Calculated properties

Within MACE-MPA-0 (machine-learned potential), Eu2ZnAl3 in R-3m is found to have a lowest optical phonon at the zone centre (negative if imaginary) of 99.31 cm⁻¹.

ZrNbCN in P4/mmm was studied in DFT-PBE, where its lowest optical phonon at the zone centre (negative if imaginary) equals 191.0 cm⁻¹.

Within PET-OMat-S (machine-learned potential), RhNiAl2 in P4/mmm ((001) biaxial strain, ε = -1.2%) is found to have a lowest optical phonon at the zone centre (negative if imaginary) of 145.9 cm⁻¹.

KCd4P3 in R-3m ((0001) biaxial strain, ε = +3%) was studied in DFT-PBEsol, where its lowest optical phonon at the zone centre (negative if imaginary) equals 37.68 cm⁻¹.